Computed values

F interstitial in 2:1:3 (In:Ga:Zn) amorphous In-Ga-Zn oxide, fluoride site in the -1 state, F bound to 3 Zn (2.08, 2.08, 2.37 Å), EF at the CB edge, vs. ½F2 / DD-PBE0 (remark: a learned potential made the glass; not checked against measurements; one site in one model) / E_f (q = -1) -3.10 eV
trigonal YOF, C dopant on an O site / DFT-HSE06 (remark: an unsure finite-size correction; the host's gap may be too narrow) / (+6/+4) level relative to the valence band maximum 2.24 eV / (+6/+4) level's depth below the conduction band minimum 4.39 eV
gas-phase ion-pair formation e⁻ + InMeF → InMe⁺ + F⁻ + e⁻ / B2GP-PLYP-D3(BJ)//ωB97X-D3(BJ) (remark: not checked against measurements) / thermodynamic energy threshold E_thr at 0 K 7.57 eV
formation of TiCl3* and CH3C(CH2)CH3* from Ti(CH3C(CH2)CH3)Cl3* on the Al-terminated (110) facet of γ-phase TiAl / r2SCAN+rVV10//rev-vdW-DF2 (remark: this method puts whole depositions too far uphill; the energy of spin polarization is rev-vdW-DF2's; the slab's lower magnetic state isn't used) / energy of reaction with all species adsorbed separately 0.05 eV
cubic SiC [F-43m, #216], S substituting for C at an extrinsic stacking fault (ESF) on (111), charge state 0 / DFT-r2SCAN (remark: not checked against measurements; the charge may not stay on the guest) / segregation energy at the site closest to the fault plane (negative = bound) 0.794 eV / ΔE_seg (most favorable site near the fault, negative = segregation favored) 0.523 eV / change in fault energy per 1% of sites, estimated for a dilute random solid solution 53.1 mJ/m²
bare tungsten(110), reaction [S]* + Ta(NtBu)(NMe2)3 → NMe2* + [S]Ta(NtBu)(NMe2)2 (Ta(NtBu)(NMe2)3 = (tert-butylimido)tris(dimethylamido)tantalum) at a full inhibitor layer of butanethiol (bound by BuSH → C4H9* + S* + ½ H2; 2.7 per nm²), less one molecule per cell,, in-plane cell area 1.48 nm² / rev-vdW-DF2//r2SCAN+rVV10 (remark: not checked against measurements) / ETS relative to the separated reactants -0.33 eV / transition-state energy relative to the adsorbed state 0.44 eV / reaction energy from the separated reactants to the separated products 2.63 eV
reaction of HF with the SiF2O(SiH2O)2 ring (a cluster representing strained SiO2) in water that breaks the Si–O bond of SiF2-O, explicit solvation by 3 further H2O, 1 mol dm⁻³ etchant, by an associative mechanism / ωB97M-V/SMD//B3LYP-D4 (remark: this method missed its lab check) / ΔG(separated reactants → reactant complex) at 25 °C 20.4 kJ mol⁻¹ / Gibbs free energy of the first transition state (Si-F bond formation and 2 H transfers) relative to the separated reactants at 25 °C 40.8 kJ mol⁻¹ / Gibbs energy of the addition intermediate at 25 °C measured from the isolated reactants 26.0 kJ mol⁻¹ / ΔG(separated reactants → TS2) for Si–O bond cleavage with transfer of hydrogen at 25 °C 34.7 kJ mol⁻¹ / G_rel of the product complex (25 °C, reference: infinitely separated reactants) 10.8 kJ mol⁻¹
InP, Ta dopant on an In site, charge state 0, 2 unpaired spins / HSE06 (partly with r2SCAN force constants) + T-matrix and Boltzmann transport (remark: the same calculation in r2SCAN missed its lab check; leaves out scattering by the defect's spin or reorientation; from a small supercell, whose images affect the defect strongly) / phononic thermal conductivity at 300 K with 1 × 10¹⁷ defects per cubic centimeter 71.7 W/m·K / lattice thermal conductivity at 300 K for a defect concentration of 1 × 10¹⁸ cm⁻³ 71.1 W/m·K / κ_lat(300 K) at a defect concentration of 1×10¹⁹ cm⁻³ 66.4 W/m·K / kph (300 K, defect conc. 1e20 cm⁻³) 45.0 W/m·K / lattice thermal conductivity κL (300 K, 1e21 defects/cm³) 18.8 W/m·K
HfSi [Pnma], randomly placed Si atoms on Hf sites, 6.2 per 100 lattice sites, or 12% of the Hf sites, atoms at rest, averaged over directions / LDA + Kubo-Greenwood on PBEsol geometries (remark: not checked against measurements; spin-orbit coupling, which is left out, would probably raise it; many defects may have changed form on relaxing; not fully relaxed) / residual resistivity ρ0 155 μΩ-cm / ratio of residual resistivity ρ0 to defect content 25 μΩ cm per % of sites
the reaction AlBr2I* → AlBr2* + I* on Al-terminated Al3Ti(110) / optB88-vdW//rev-vdW-DF2 (remark: the same calculation in rev-vdW-DF2 missed its lab check; no saddle was found on the path) / top of the proposed energy profile, referenced to the adsorbed reactant 0.05 eV / highest energy on the proposed pathway, relative to the vapor-phase reactant -2.21 eV
silanol-terminated SiO2(101) in the α-cristobalite structure, αOH = 4.9 OH/nm² (single silanols only), reaction O-HfCl3* + N2H4 → O-HfCl2(NHNH2)* + HCl (co-reactant's ligand exchange; following O-H* + HfCl4 → O-HfCl3* + HCl; the grafted Hf is bonded to one O and one OH of the surface), in-plane supercell area 1.63 nm² / RPBE//r2SCAN+rVV10 (remark: not checked against measurements) / energy of adsorption before reaction, with negative values for bound states -0.70 eV / reaction energy from separated reactants to separated products 0.42 eV / reaction energy for the lowest-energy site found, between separated reactants and separated products 0.54 eV / energy of reaction from isolated reactants to adsorbed products, before any product desorbs 0.42 eV / desorption energy of the volatile product 0.00 eV
breaking of the Hf-O bond in a cluster model of HfO2, Hf(OH)3-OHf(OH)3, on reaction with HF2⁻ in the aqueous phase, no further explicit waters, etchant at 1 mol/L, a path on which the metal first binds the new group / ωB97M-V/SMD//B3LYP-D4 (remark: this method missed its lab check; includes the metal's uptake of water; the metal may hold too few waters; with so few waters the separated reactants lie too high, so the etchant seems too reactive; forms with a further bridge, which can be much lower, were left out) / ΔG(separated reactants → reactant complex) at 25 °C 4.2 kJ mol⁻¹ / ΔG of the first intermediate (bond unbroken, new non-aqua ligand on the metal) vs. separated reactants at 25 °C -56.7 kJ mol⁻¹ / G_rel(TS2) at 25 °C (Hf–F bond making, isolated reactants = 0) -33.5 kJ mol⁻¹ / relative Gibbs energy ΔG of INT2 (bond uncleaved, incoming non-water group bound to the metal, 25 °C, separated reactants as zero) -111.5 kJ mol⁻¹ / ΔG‡ for H transfer via TS3 measured from the separated reactants at 25 °C -43.6 kJ mol⁻¹ / ΔG‡ of TS4 (Hf–O bond scission) measured from the separated reactants at 25 °C -64.0 kJ mol⁻¹
a free-standing (110) film of 6 cation layers cut from tetragonal (P42/nmc) HfO2, indexed on a 3.6 × 3.6 × 5.2 Å cell, bare, held to its symmetry / HSE06 on r2SCAN+rVV10 geometries (remark: not checked against measurements) / parent bulk phase energy with the monoclinic (P21/c) bulk set to zero 154.7 meV per cation
Si(100)-(2×1), with one Cl on each dimer atom, Br atom (in Br3Hf; bonded to Hf; one of 3 alike) of reacted HfBr4 (split into Br3ClHf (with Cl from the slab, with no bond to the surface) and Br (on Si)), coverage 0.85 per nm² / r2SCAN on r2SCAN+rVV10 geometries (remark: other products may be lower) / ground-state partial charge on Br from Bader analysis -0.54 e / Bader atomic charge q(Br) in the core-hole final state, hole charge counted 0.16 e / change in adsorbate Bader electron population from the ground state to the core-hole state (overestimates electron transfer) 0.16
InGaZnO4 (amorphous, bare surface), surface Zn atom (bonded to H and 3 O; 1.4 Å below the adsorbate-free surface's top heavy atom) beside reacted SiH3(NiPr2) (split into C6H16NSi (on Ga and O) and H (on Zn)), coverage = 0.86/nm2 / PBEsol ΔSCF on r2SCAN+rVV10 geometries (remark: its lab check passed, but had no case like this; one small patch, and a learned potential made the glass; other products may be lower) / ΔEB(Zn 2p3/2) relative to the substrate line -0.16 eV
bare ruthenium(0001), bis(cyclopentadienyl)ruthenium adsorbed on a full inhibitor layer of butylphosphonic acid (bound by BuPO3H2 → PC4H10O3* + ½ H2; 5.7 per nm²), less one molecule per cell,, in-plane cell area 1.57 nm² / transition-state theory on r2SCAN+rVV10 (remark: not checked against measurements; the reference layer relaxed to a lower form; with estimated vibrations) / molecular desorption activation energy from the local Arrhenius slope at 250 °C 0.42 eV / log10 of the prefactor of molecular desorption in s⁻¹ at 250 °C 16.3 / log10[k_des,mol (s⁻¹)] at 150 °C 11.3 / log10[k_des,mol (s⁻¹)] at 250 °C 12.3 / log10[k_des,mol (s⁻¹)] at 350 °C 12.9
gaseous AlF3(NCMe), name: (acetonitrile)trifluoroaluminium / ωB97M-V//ωB97X-D3(BJ) (remark: not checked against measurements) / adiabatic EA 0.93 eV / negative-ion vertical detachment energy 2.60 eV
acetone adsorbed on bare Cu2O(111), undissociated, 0.81 molecules/nm² / r2SCAN+rVV10 / adsorption-induced deformation energy of the surface 0.44 eV / adsorbate preparation energy 0.09 eV / adsorbate-surface interaction energy E_int at the adsorbed geometry -1.84 eV / Ec^nl contribution to E_ads -0.27 eV
O in place of one Co atom 0.7 Å below the Si-terminated CoSi2(111) surface, O relaxes off the site / BEEF-vdW on rescaled rev-vdW-DF2 geometries (remark: the same calculation in rev-vdW-DF2 missed its lab check on pure metals; the thin clean slab is slightly more stable with its upper planes slid) / substitutional formation energy (O from H2O(g) − H2(g), Co to ferromagnetic solid Co) 1.22 eV / segregation energy E_seg with respect to the same type of site at a depth of 3.8 Å (negative if this site is favoured) -0.91 eV
gaseous LuOF, name: fluorooxolutetium / binary-encounter-Bethe (BEB) theory on Hartree-Fock orbitals with an ωB97M-V threshold (remark: not checked against measurements; Hartree-Fock's electronic state may differ from DFT's) / total electron impact ionisation cross-section at 10 eV 0.245 Å² / total electron impact ionisation cross-section at 12 eV 0.818 Å² / total electron impact ionisation cross-section at 15 eV 1.63 Å² / total electron impact ionisation cross-section at 20 eV 3.02 Å² / total electron impact ionisation cross-section at 30 eV 4.88 Å² / total electron impact ionisation cross-section at 50 eV 6.69 Å²
gaseous RhMe(CO), name: carbonyl(methyl)rhodium / ωB97X-D3(BJ) / stockholder (Hirshfeld) charge on Rh 0.23 e / net Hirshfeld charge on the Me ligand -0.12 e / Hirshfeld (stockholder) charge of bound CO -0.11 e
(101) orthorhombic NiSi surface [Pnma, #62], outer planes as cut: Si/Si/Si/Si at depths of 0.0/0.6/1.4/2.0 Å, axes: 5.2 × 3.4 × 5.6 Å / r2SCAN+rVV10//rev-vdW-DF2 (remark: not checked against measurements) / surface formation energy (at mid-range chemical potentials) 2.71 J/m²
Σ5 (310)[001] symmetric tilt grain boundary in bcc Ta / DFT-r2SCAN (remark: this method missed its lab check) / grain boundary energy (γgb) 1.425 J/m² / excess volume per area, ΔV/A 0.30 Å
interstitial carbon near the 4H-SiC(11-20)/SiO2 interface, 0.9 Å into the amorphous SiO2 from interface 1, bonded to 1 C + 2 Si at charge +2, bonded to 1 C + 2 Si at charge -2, Fermi level at the VBM of 4H-SiC, against graphite / HISS (remark: one site in one model; includes a wider rearrangement of the stack; not checked against measurements) / E_f (q = 0) 4.40 eV